DFT results

Fe5B2Si (space group I4/mcm), +1.5% strain applied along the [001] axis by DFT (PBE) => density of states within about 0.4 eV of the Fermi level 0.826 states/eV per atom, spin polarisation near the Fermi level -39.95 %, largest spin moment on one atom 2.134 μB, energy relative to the unstrained cell 1.337 meV/atom, uniaxial stress, positive in tension 3.053 GPa